Calculated properties

PET-MAD, harmonic, on a structure that the potential relaxed and DFT didn't run on LaScHfO5 (Pnma, #62) finished: lowest zone-center optical phonon frequency (MLIP, imaginary shown as negative) = 49 cm⁻¹, MLIP highest zone-center phonon frequency without the non-analytical correction = 728 cm⁻¹, lowest vibrational wavenumber among modes that double the unit cell (machine-learned force field, negative when imaginary) = 38 cm⁻¹, wavenumber of the largest imaginary mode from a machine-learned force field (written as negative, 0 if absent) = 0 cm⁻¹, maximum phonon frequency (machine-learning potential) = 743 cm⁻¹, MLIP-predicted mean phonon wavenumber = 330 cm⁻¹
PET-OMat, harmonic, on a structure that the potential relaxed and DFT didn't run on VCu2Bi (Pmm2, #25) finished: lowest zone-center optical phonon frequency (MLIP, imaginary shown as negative) = 3 cm⁻¹, MLIP highest zone-center phonon frequency without the non-analytical correction = 296 cm⁻¹, lowest vibrational wavenumber among modes that double the unit cell (machine-learned force field, negative when imaginary) = -14 cm⁻¹, wavenumber of the largest imaginary mode from a machine-learned force field (written as negative, 0 if absent) = -14 cm⁻¹, maximum phonon frequency (machine-learning potential) = 296 cm⁻¹